We ran SevenNet-l3i5+D3(BJ) (machine-learned potential) on ordered Sr0.25Ca0.75O (R-3m) and found that its E_f is -3.03 eV per atom.
When ordered Cd0.5Hg0.5S0.5Te0.5 (R3m) is calculated with PET-OMat-S (machine-learned potential), the E_f is -0.28 eV per atom.
When BiPSTe2 (R3m) is calculated with PBE+D3(BJ), the E_f is -0.08 eV per atom.
When GePbSn2 (P3m1) is calculated with GGA-PBE, the E_f is 0.16 eV per atom.
When dipotassium disilicate (I41/a) is calculated with GGA-PBE (remark: doubtful: it includes the strain energy of another functional's geometry), the E_f is -2.53 eV per atom. In experiments on K2Si2O5 (phase not stated), the formation enthalpy is -593.5 kcal/mol (298 K, crystalline, from the elements).
When GaHg4Ni5 (P4/m) is calculated with PET-OMat-S (machine-learned potential), the E_f is 0.10 eV per atom.
We ran GGA-PBE on ordered Hf0.75Ti0.25O2 (P-4m2) and found that its E_f is -3.25 eV per atom.
We ran SevenNet-0 (machine-learned potential) on YLuSi2O7 (C2) and found that its E_f is -3.29 eV per atom.
We ran GGA-PBE on Al8Ni2PtRu (C2) and found that its E_f is -0.51 eV per atom.
When NiPdZr2 (P4/mmm) is calculated with PET-OMat-S (machine-learned potential), the E_f is -0.48 eV per atom.
We ran PET-MAD-S 1.6 (machine-learned potential) on AlAs3B6N4 (Cm) (remark: doubtful: it relaxed to a cell whose proportions differ from the given one's by over 8%) and found that its E_f is -0.32 eV per atom.
We ran r²SCAN on NbTi3O8 (C2/m) and found that its E_f is -3.23 eV per atom.